DFT results

## tetragonal CaCo4Sn6 [I-42m, No. 121]
r2SCAN results
unscreened Drude plasma energy: 2.50 eV
lowest bare plasma energy over all polarisations: 1.97 eV
lowest volume plasmon energy Ep: 14.89 eV
opaque-surface solar absorptance α_sol: 51 %
T_lum (film thickness 10 nm): 19 %
hyperbolic bandwidth: 0.00 eV

## hexagonal Lu5Ni19B6 [P6/mmm, No. 191]
r2SCAN results
unscreened Drude plasma energy: 3.17 eV
lowest bare plasma energy over all polarisations: 2.71 eV
lowest volume plasmon energy Ep: 15.15 eV
Q_LSP (−ε′/ε″) at 633 nm: 0.30
opaque-surface solar absorptance α_sol: 36 %
T_lum (film thickness 10 nm): 22 %

## tetragonal SrIrPtGe2 [P4/nmm, No. 129]
r2SCAN results
unscreened Drude plasma energy: 4.03 eV
lowest bare plasma energy over all polarisations: 2.67 eV
lowest volume plasmon energy Ep: 13.79 eV
Q_LSP (−ε′/ε″) at 633 nm: 0.31
opaque-surface solar absorptance α_sol: 42 %
T_lum (film thickness 10 nm): 29 %

## orthorhombic Ba2MgAu2 [Ibam, No. 72]
r2SCAN results
unscreened Drude plasma energy: 2.13 eV
lowest bare plasma energy over all polarisations: 1.88 eV
lowest volume plasmon energy Ep: 3.52 eV
width of the transparent window on the high-energy side of the plasmon: 0.00 eV
Q_LSP (−ε′/ε″) at 633 nm: 0.57
opaque-surface solar absorptance α_sol: 40 %

## monoclinic Hf2IrCu [P2_1/m, No. 11]
r2SCAN results
unscreened Drude plasma energy: 3.12 eV
lowest bare plasma energy over all polarisations: 2.96 eV
lowest volume plasmon energy Ep: 15.79 eV
Q_LSP (−ε′/ε″) at 633 nm: 0.02
opaque-surface solar absorptance α_sol: 43 %
T_lum (film thickness 10 nm): 26 %

## cubic Sr3GeN [Pm-3m, No. 221]
r2SCAN+rVV10 results
unscreened Drude plasma energy: 2.34 eV
lowest volume plasmon energy Ep: 6.69 eV
opaque-surface solar absorptance α_sol: 71 %
T_lum (film thickness 10 nm): 75 %
⟨ε2^inter⟩ (800–2500 nm): 8.9

## Nb12MoIn3 [Pmmm]
r2SCAN results
unscreened Drude plasma energy: 2.88 eV
lowest bare plasma energy over all polarisations: 2.73 eV
lowest volume plasmon energy Ep: 19.65 eV
Q_LSP (−ε′/ε″) at 633 nm: 0.23
opaque-surface solar absorptance α_sol: 34 %
T_lum (film thickness 10 nm): 18 %

## orthorhombic Sc3Ni2Si3 [Cmcm, No. 63]
r2SCAN results
unscreened Drude plasma energy: 2.62 eV
lowest bare plasma energy over all polarisations: 2.01 eV
lowest volume plasmon energy Ep: 16.95 eV
opaque-surface solar absorptance α_sol: 49 %
T_lum (film thickness 10 nm): 28 %
hyperbolic bandwidth: 0.00 eV

## orthorhombic La3Mg2Au3In [Amm2, No. 38]
r2SCAN results
unscreened Drude plasma energy: 3.18 eV
lowest bare plasma energy over all polarisations: 2.32 eV
lowest volume plasmon energy Ep: 11.44 eV
Q_LSP (−ε′/ε″) at 633 nm: 0.33
opaque-surface solar absorptance α_sol: 39 %
T_lum (film thickness 10 nm): 26 %

## tetragonal LaPt2GaSi [P4/nmm, No. 129]
r2SCAN results
unscreened Drude plasma energy: 4.66 eV
lowest bare plasma energy over all polarisations: 2.77 eV
lowest volume plasmon energy Ep: 14.55 eV
Q_LSP (−ε′/ε″) at 633 nm: 0.26
opaque-surface solar absorptance α_sol: 40 %
T_lum (film thickness 10 nm): 37 %

## orthorhombic ZrNiIn [Pmma, No. 51]
r2SCAN results
unscreened Drude plasma energy: 2.63 eV
lowest bare plasma energy over all polarisations: 1.10 eV
lowest volume plasmon energy Ep: 14.50 eV
opaque-surface solar absorptance α_sol: 45 %
T_lum (film thickness 10 nm): 18 %
hyperbolic bandwidth: 0.16 eV

## Cu2AuSi [Pmm2]
r2SCAN results
unscreened Drude plasma energy: 7.30 eV
lowest bare plasma energy over all polarisations: 7.07 eV
lowest volume plasmon energy Ep: 14.83 eV
Q_LSP (−ε′/ε″) at 633 nm: 1.1
opaque-surface solar absorptance α_sol: 29 %
T_lum (film thickness 10 nm): 32 %

## hexagonal Fe3SnGe2 [P6/mmm, No. 191]
r2SCAN results
unscreened Drude plasma energy: 2.35 eV
lowest bare plasma energy over all polarisations: 1.96 eV
lowest volume plasmon energy Ep: 17.50 eV
opaque-surface solar absorptance α_sol: 45 %
T_lum (film thickness 10 nm): 26 %
hyperbolic bandwidth: 0.00 eV

## tetragonal MgPd3Au12 [P4/mmm, No. 123]
r2SCAN results
unscreened Drude plasma energy: 6.45 eV
lowest bare plasma energy over all polarisations: 6.32 eV
Q_LSP (−ε′/ε″) at 633 nm: 0.76
opaque-surface solar absorptance α_sol: 29 %
T_lum (film thickness 10 nm): 36 %
hyperbolic bandwidth: 0.00 eV

## tetragonal ScAl8 [I4/mmm, No. 139]
r2SCAN results
unscreened Drude plasma energy: 6.39 eV
lowest bare plasma energy over all polarisations: 5.92 eV
lowest volume plasmon energy Ep: 15.67 eV
Q_LSP (−ε′/ε″) at 633 nm: 0.90
opaque-surface solar absorptance α_sol: 19 %
T_lum (film thickness 10 nm): 10 %

## Sc5Ir4Al [P4/mmm]
r2SCAN results
unscreened Drude plasma energy: 3.57 eV
lowest bare plasma energy over all polarisations: 3.19 eV
lowest volume plasmon energy Ep: 13.29 eV
Q_LSP (−ε′/ε″) at 633 nm: 0.39
opaque-surface solar absorptance α_sol: 42 %
T_lum (film thickness 10 nm): 32 %

## tetragonal Eu2Cu6P5 [I4/mmm, No. 139]
r2SCAN results
unscreened Drude plasma energy: 2.84 eV
lowest bare plasma energy over all polarisations: 2.19 eV
lowest volume plasmon energy Ep: 16.99 eV
opaque-surface solar absorptance α_sol: 55 %
T_lum (film thickness 10 nm): 33 %
hyperbolic bandwidth: 0.00 eV

## monoclinic In4GaSn4 [P2/m, No. 10]
r2SCAN results
unscreened Drude plasma energy: 7.72 eV
lowest bare plasma energy over all polarisations: 7.40 eV
lowest volume plasmon energy Ep: 12.56 eV
Q_LSP (−ε′/ε″) at 633 nm: 1.4
opaque-surface solar absorptance α_sol: 13 %
T_lum (film thickness 10 nm): 12 %

## orthorhombic NiAuGa [Cmcm, No. 63]
r2SCAN results
unscreened Drude plasma energy: 5.52 eV
lowest bare plasma energy over all polarisations: 4.74 eV
lowest volume plasmon energy Ep: 13.01 eV
Q_LSP (−ε′/ε″) at 633 nm: 0.28
opaque-surface solar absorptance α_sol: 37 %
T_lum (film thickness 10 nm): 30 %

## Hf2NbGe2 [P4/mbm]
r2SCAN results
unscreened Drude plasma energy: 3.55 eV
lowest bare plasma energy over all polarisations: 3.35 eV
lowest volume plasmon energy Ep: 18.78 eV
opaque-surface solar absorptance α_sol: 48 %
T_lum (film thickness 10 nm): 29 %
hyperbolic bandwidth: 0.00 eV

## monoclinic Ba2SrYSe4 [P2/m, No. 10]
r2SCAN+rVV10 results
unscreened Drude plasma energy: 3.16 eV
lowest bare plasma energy over all polarisations: 3.00 eV
lowest volume plasmon energy Ep: 1.38 eV
interband transition threshold: 0.72 eV
width of the transparent window on the high-energy side of the plasmon: 1.91 eV
opaque-surface solar absorptance α_sol: 71 %

## cubic Y3BBi [Pm-3m, No. 221]
r2SCAN+rVV10 results
unscreened Drude plasma energy: 3.44 eV
lowest volume plasmon energy Ep: 13.80 eV
opaque-surface solar absorptance α_sol: 53 %
T_lum (film thickness 10 nm): 35 %
⟨ε2^inter⟩ (800–2500 nm): 17

## orthorhombic SrRh2Al5 [Immm, No. 71]
r2SCAN results
unscreened Drude plasma energy: 4.99 eV
lowest bare plasma energy over all polarisations: 4.20 eV
lowest volume plasmon energy Ep: 14.77 eV
Q_LSP (−ε′/ε″) at 633 nm: 0.81
opaque-surface solar absorptance α_sol: 35 %
T_lum (film thickness 10 nm): 38 %

## tetragonal MgNb5O8 [P4/m, No. 83]
r2SCAN results
unscreened Drude plasma energy: 2.41 eV
lowest bare plasma energy over all polarisations: 2.24 eV
lowest volume plasmon energy Ep: 3.11 eV
interband transition threshold: 0.41 eV
width of the transparent window on the high-energy side of the plasmon: 0.00 eV
opaque-surface solar absorptance α_sol: 65 %

## Co4Pt3 [I4/mmm]
r2SCAN results
unscreened Drude plasma energy: 6.85 eV
lowest bare plasma energy over all polarisations: 5.53 eV
lowest volume plasmon energy Ep: 23.03 eV
Q_LSP (−ε′/ε″) at 633 nm: 0.65
opaque-surface solar absorptance α_sol: 26 %
T_lum (film thickness 10 nm): 18 %

## orthorhombic Zr2AlSe [Cmcm, No. 63]
r2SCAN results
unscreened Drude plasma energy: 3.36 eV
lowest bare plasma energy over all polarisations: 1.25 eV
lowest volume plasmon energy Ep: 17.95 eV
opaque-surface solar absorptance α_sol: 50 %
T_lum (film thickness 10 nm): 31 %
hyperbolic bandwidth: 0.19 eV

## monoclinic Hf6GeAs3P2 [C2/m, No. 12]
r2SCAN results
unscreened Drude plasma energy: 3.92 eV
lowest bare plasma energy over all polarisations: 2.81 eV
lowest volume plasmon energy Ep: 19.45 eV
opaque-surface solar absorptance α_sol: 46 %
T_lum (film thickness 10 nm): 31 %
hyperbolic bandwidth: 0.00 eV

## tetragonal HfZr2Al [P4/mmm, No. 123]
r2SCAN results
unscreened Drude plasma energy: 3.70 eV
lowest bare plasma energy over all polarisations: 3.46 eV
lowest volume plasmon energy Ep: 16.46 eV
opaque-surface solar absorptance α_sol: 38 %
T_lum (film thickness 10 nm): 18 %
hyperbolic bandwidth: 0.00 eV

## Co3Ge [Fm-3m]
r2SCAN results
unscreened Drude plasma energy: 6.43 eV
lowest volume plasmon energy Ep: 18.10 eV
opaque-surface solar absorptance α_sol: 40 %
T_lum (film thickness 10 nm): 21 %
⟨ε2^inter⟩ (800–2500 nm): 9.1

## orthorhombic Y2Ni4Zn5 [Fmmm, No. 69]
r2SCAN results
unscreened Drude plasma energy: 3.42 eV
lowest bare plasma energy over all polarisations: 2.71 eV
lowest volume plasmon energy Ep: 12.64 eV
Q_LSP (−ε′/ε″) at 633 nm: 0.23
opaque-surface solar absorptance α_sol: 39 %
T_lum (film thickness 10 nm): 30 %

## rhombohedral Sc4RhPd2In [R-3m, No. 166]
r2SCAN results
unscreened Drude plasma energy: 3.75 eV
lowest bare plasma energy over all polarisations: 3.56 eV
lowest volume plasmon energy Ep: 12.35 eV
Q_LSP (−ε′/ε″) at 633 nm: 0.20
opaque-surface solar absorptance α_sol: 41 %
T_lum (film thickness 10 nm): 45 %

## rhombohedral BaPd12Ge6 [R-3m, No. 166]
r2SCAN results
unscreened Drude plasma energy: 3.14 eV
lowest bare plasma energy over all polarisations: 2.88 eV
lowest volume plasmon energy Ep: 18.26 eV
opaque-surface solar absorptance α_sol: 44 %
T_lum (film thickness 10 nm): 29 %
hyperbolic bandwidth: 0.00 eV